Calculated properties

compound, method, remark, ΔrE for separately adsorbed species [eV]
decomposition of surface-bound CCO to surface-bound C2 and oxygen adatom on Mo(321), r2SCAN+rVV10//rev-vdW-DF2, not checked against measurements, -1.78